Simulation summary

Within DFT (PBEsol), the band of the symmetric Ru-O stretch of O bonded to Mo and two Ru (one mode per cell) at the reacting site after the step MoO2Cl2 → MoO2Cl* + Cl* on p(2×2)-O on Ru(0001) at a quarter monolayer in hcp hollows (slab model with a cell area of 1.0 nm²) (remark: not checked against measurements; the product may have lower forms) is found to have an integrated IR absorption intensity per cell, polarised along the surface normal of 2.5 km/mol.
Al(acac)Cl2 adsorbed on Al/Cu-terminated θ-CuAl2(101) (acac: acetylacetonate) was studied in rev-vdW-DF2 (remark: some starts fell apart, so it may be short-lived), where its shortest adsorbate-to-substrate C–Cu bond distance equals 2.07 angstrom, its shortest adsorbate-to-substrate O–Al bond distance equals 1.86 angstrom, its maximum C-C bond length within the adsorbate equals 1.52 angstrom, its r_max(Al–O), adsorbate-internal bonds equals 1.85 angstrom, its r_max(C–O), adsorbate-internal bonds equals 1.51 angstrom and its r_max(Al–Cl), adsorbate-internal bonds equals 2.13 angstrom.
Within r²SCAN+rVV10, the reaction C2H5* + H* → C2H6(g) (recombinative desorption) at two top atoms that face each other across a trough (In-C2H5 and Sb-H) on otherwise uncovered (110) surface of InSb (1.80 nm² simulation cell) (remark: not checked against measurements) is found to have an E_rxn to fully separated products of -1.05 eV, a pre-desorption reaction energy (to adsorbed products) of -1.32 eV and a desorption energy of the gaseous product of 0.26 eV.
N trapped at a vacancy of Si in Mo3Si [Pm-3n] (N next to 4 Mo, one Mo atom moved from its own site to a site of Si, including the vacancy's formation, N taken from NH3 with release of H2, removed Si referred to the pure element) was studied in r²SCAN+rVV10 on rescaled r²SCAN geometries (remark: not checked against measurements), where its E_sol (no ZPE) equals 4.95 eV and its heat of solution with the ZPE correction calculated in r2SCAN equals 4.52 eV.
Ni migration by the vacancy mechanism in NbSi2 [P6222] (on Si's site, paired with a vacancy of Si) was studied in PBEsol on r²SCAN geometries (remark: not checked against measurements), where its vacancy–solute binding energy, positive for attraction equals -0.09 eV.
A substitutional titanium impurity at the hafnium site adjacent to a substitutional scandium impurity at the hafnium site in ordered Hf0.5Zr0.5O2 [#7] (polar orthorhombic phase, Hf and Zr in alternate (001) planes, charge 0, spin 1/2, about C1 symmetry, nucleus: Ti with 7 O at 1.86 to 2.34 Å, part of the defect, 2.16 Å from the atom with the most spin) was studied in PBEsol on HSE06 geometries (remark: transition-metal guests' couplings missed their lab check; a lower, rearranged state exists; much of the isotropic part may be the PAW potential's error; the orbital term is left out, and may be large), where its A_iso(⁴⁷Ti) equals 2.35 MHz.
Within PBEsol (partly with r²SCAN force constants) + T-matrix and Boltzmann transport, interstitial hydrogen in cubic gallium antimonide (+1 charge state, 1 × 10²⁰ defects per cm³, excluding phonon scattering by free carriers) (remark: the same calculation in r2SCAN missed its lab check on dopants that give free carriers; the defect's scattering is probably a little low; the host's gap nearly or wholly closes in this functional; rough, as an atom is too loosely held to be harmonic) is found to have a relative lowering of the 300 K lattice thermal conductivity of 41 % and an added lattice thermal resistivity Δ(1/κL) at 300 K of 23 m K/kW.
The sulfur–vacancy pair in diamond-cubic germanium [#227] (at the measured lattice, charge 0, atom: Ge with 1 S at 2.42 Å and 3 Ge at 2.45 to 2.48 Å, 2.4 Å from the defect) was studied in r²SCAN ΔSCF (remark: such values missed their lab check; the ground state's spin is unsure; one k-point can split like atoms by about 0.3 eV), where its Ge 2p XPS chemical shift relative to the defect-free host equals 0.59 eV, its Ge 2p initial-state CLS vs. defect-free bulk equals 0.53 eV and its ΔEB(Ge 2p) due to final-state effects (vs. the pristine host) equals 0.06 eV.